Computed values

optB88-vdW//r²SCAN+rVV10 run on bare TiN(100) slab, reaction Ru(EtCp)(NC4H4) → C11H12NRu* + H* (by C-H scission, on the surface's metal atoms; Ru(EtCp)(NC4H4) = (ethylcyclopentadienyl)(pyrrolyl)ruthenium) at a full inhibitor layer of butanethiol (bound by BuSH → C4H9S* + ½ H2; 5.6 per nm²), slab cell with a surface area of 1.78 nm² (remark: not checked against measurements; a structure isn't fully relaxed; from a constrained structure, not a true saddle; its electronic state is in doubt; the inhibitors move aside, over an unknown barrier; the reference layer relaxed to a lower form) finished: activation barrier (from the adsorbed state) = 6.37 eV
transition-state theory on r²SCAN+rVV10 run on clean distorted cubic-phase TaN(100), reaction EtOH → OEt* + H* (by O-H scission, with the H going to the surface's N; EtOH = ethanol), supercell area 1.54 nm², p_gas = 10 Pa (remark: this method missed its lab check on sticking probabilities; a structure isn't fully relaxed; the ideal slab's distortion is peculiar to this cell) finished: Arrhenius activation energy of the reaction from the adsorbed state (250 °C) = 0.13 eV, log10 of the prefactor of the reaction from the adsorbed state in s⁻¹ (250 °C) = 12.7, log10 of the rate constant of the reaction from the adsorbed state in s⁻¹ (250 °C) = 11.5, log10 of the reverse rate constant in s⁻¹ (250 °C) = 5.2, log10 of the forward rate per site in s⁻¹, ignoring the reverse reaction (250 °C) = 4.5
transition-state theory on rev-vdW-DF2//r²SCAN+rVV10 run on amorphous SiO2 with 4.1 OH/nm², TiBr4 adsorbed on a full inhibitor layer of (dimethylamino)trimethylsilane (bound by SiMe3(NMe2) + H* → SiC3H9* + C2H7N; 2.8 per nm²), less one molecule per cell,, supercell area 1.45 nm², p_gas = 10 Pa (remark: not checked against measurements; one patch of a glass that a learned potential made; the slab has a lower form; with estimated vibrations) finished: log10 of the equilibrium fractional coverage by the intact molecule, ignoring reactions (400 °C) = -10.5
r²SCAN+rVV10 run on bare Cu(111), reaction HfI4 → HfI3* + I* at a full inhibitor layer of butylphosphonic acid (bound by BuPO3H2 → PC4H10O3* + ½ H2; 5.4 per nm²), 1.48 nm² cell (remark: a surface atom is drawn up, over an unknown barrier; an inhibitor lifts off the surface, over an unknown barrier; an unconfirmed saddle; includes a rearrangement of the surface; the inhibitors move aside, over an unknown barrier) finished: reacting Hf-I distance at the transition state = 4.13 Å, reacting I-Cu distance at the transition state = 3.56 Å
rev-vdW-DF2//r²SCAN+rVV10 run on pristine Ru(0001), reaction Ru(tmm)(CO)3 → C7H5O3Ru* + H* (by C-H scission; Ru(tmm)(CO)3 = tricarbonyl(trimethylenemethane)ruthenium) at a full inhibitor layer of 1-hexene (bound by BuCHCH2 → C6H11* + ½ H2; 4.4 per nm²), less one molecule per cell,, slab cell with a surface area of 1.57 nm² (remark: not checked against measurements) finished: reaction energy (from the separated reactants to the adsorbed products) = -0.49 eV
transition-state theory on r²SCAN+rVV10 run on amorphous HfO2 with 6.7 OH/nm², reaction O-H* + ZnEt2 → O-ZnEt* + C2H6 (ZnEt2 = diethylzinc), supercell area 1.19 nm², p_gas = 10 Pa (remark: this method missed its lab check on sticking probabilities; one patch of a glass that a learned potential made) finished: Arrhenius activation energy of the reaction from the adsorbed state (250 °C) = 0.51 eV, log10 of the prefactor of the reaction from the adsorbed state in s⁻¹ (250 °C) = 12.0, log10 of the rate constant of the reaction from the adsorbed state in s⁻¹ (250 °C) = 7.0, log10 of the reverse rate constant in s⁻¹ (250 °C) = -3.5, log10 of the reaction probability per collision (250 °C) = -0.8
transition-state theory on rev-vdW-DF2//r²SCAN+rVV10 run on pristine W(110), reaction [C4H10Si]H* + HfCl4 → [C4H10Si]HfCl3* + HCl at a full inhibitor layer of butylsilane (bound by SiH3(nBu) → SiC4H11* + ½ H2; 4.7 per nm²), less one molecule per cell,, supercell area 1.48 nm², p_gas = 10 Pa (remark: not checked against measurements; from a constrained structure, not a true saddle; the reference layer relaxed to a lower form; the top may be a constrained point on the way into the layer; with estimated vibrations) finished: Arrhenius activation energy of the reaction from the adsorbed state (250 °C) = 0.52 eV, log10 of the rate constant of the reaction from the adsorbed state in s⁻¹ (250 °C) = 6.6, log10 of the reaction probability per collision (250 °C) = -5.5
transition-state theory on rev-vdW-DF2//r²SCAN+rVV10 run on Si(100)-(2×1) surface with one OH and one H per dimer and all OH groups aligned on one side of the row, reaction Si-H* + MoCl5 → Si-MoCl4* + HCl, supercell area 1.18 nm², p_gas = 10 Pa (remark: this method missed its lab check on sticking probabilities; a lower path may exist; a lower, reacted state exists; includes a surface proton's move; with estimated vibrations) finished: log10 of the rate constant of the reaction from the adsorbed state in s⁻¹ (250 °C) = 0.6